Calculated properties

According to PBEsol, tetragonal Fe5Co2MnNi2 in P4/mmm (ε = -3% along [100], all other strain components zero) (remark: doubtful) has a strain energy of 7.330 meV per atom.
At the WC level, Ba2LaVO6 in C2/m (remark: doubtful) shows an electron effective mass m* of 0.90 m_0.
At the PBE level, Ge4WPbO8 in P2/m (remark: doubtful: it includes the strain energy of another functional's geometry) shows a ΔE_f of -1.24 eV/atom.
According to LDA, orthorhombic Pd2Au in Immm (sheared by +4.5% between the [100] and [010] axes) has a calculated VBM–CBM gap of 0.00 eV.
At the PBE level, BiRuO3 in R3c (-1.5% uniaxial strain along [0001]) shows an average lateral strain of 0.336 %.
At the PBE level, monoclinic Al2TaNbO8 in Cm (biaxially strained by +1.5% in the (001) plane) shows an electron effective mass m* of 1.65 m_0.
According to PBEsol, wurtzite aluminum antimonide (keeping the GaSb lattice) has a Hill shear modulus of 27.91 GPa, a polycrystalline Young's modulus (Hill) of 72.62 GPa, an elastic constant C11 of 102.2 GPa, an elastic constant C12 of 44.42 GPa and an elastic constant C13 of 33.74 GPa. Experimentally, unstrained AlSb (F-43m) has a shear modulus of 32.5 GPa (isotropic average) and a Young's modulus of 83 GPa (polycrystal, 298 K).
According to GFN1-xTB (tight binding), CuPt-ordered InGaP2 in R3m (-1% biaxial strain in the (0001) plane) has a strain energy of 2.049 meV per atom and an average in-plane stress (tensile positive) of -1.396 GPa.
At the r2SCAN+D3(BJ) level, monoclinic ZrSn2S6 in C2/m (biaxially strained by -2.25% in the (001) plane) shows a directionally averaged hole effective mass (harmonic mean) of 0.522 m_0, a strain energy of 12.21 meV per atom and an average in-plane stress (tensile positive) of -3.834 GPa.
At the PBE+D3(BJ) level, trigonal SnSSe in P3m1 (-1.2% strain applied along the [1-100] axis) shows a volume of 23.9 Å^3/atom.
At the RPBE level, rhombohedral MnSbO3 in R3m shows a net magnetization of 0.80 μ_B/atom.
At the AM05 level, α-quartz silicon dioxide (+2% strain applied along the [0001] axis) shows a strain energy of 1.623 meV per atom and a uniaxial stress (tension positive) of 2.099 GPa.